Relaxed structures from a DFT study of the gas-phase protolysis AlH(CH3O)(CH3) + CH3OH → AlH(CH3O)2 + CH4

They can include metastable forms and fragments. Learned potentials proposed many of the starting structures.

A free molecule (1 Al, 2 C, 7 H and 2 O atoms, singlet), relaxed in ωB97X-D3(BJ):
12
pbc="F F F"
Al -0.74 -0.272 0.724
C -0.196 -2.049 -1.406
H -0.92 -2.182 -2.228
H 0.559 -1.309 -1.727
H 0.313 -3.015 -1.244
O -0.866 -1.653 -0.231
C 0.705 2.158 0.844
H 0.125 2.37 1.762
H 1.777 2.179 1.107
H 0.516 2.975 0.126
O 0.371 0.918 0.27
H -1.644 -0.12 2.001

The reactants' complex (1 Al, 3 C, 11 H and 2 O atoms, singlet), relaxed in ωB97X-D3(BJ):
17
pbc="F F F"
Al -0.087 -0.187 0.67
C 1.75 -0.636 1.166
H 1.799 -1.594 1.712
H 2.191 0.127 1.831
H 2.412 -0.729 0.287
C -0.507 -2.27 -1.214
H -1.221 -2.987 -0.765
H 0.516 -2.626 -0.984
H -0.637 -2.32 -2.311
O -0.732 -0.964 -0.756
H -1.139 0.233 1.801
C -0.828 2.635 -0.032
H -0.733 3.408 -0.808
H -1.884 2.374 0.132
H -0.397 3 0.908
O -0.069 1.473 -0.416
H -0.435 1.063 -1.222
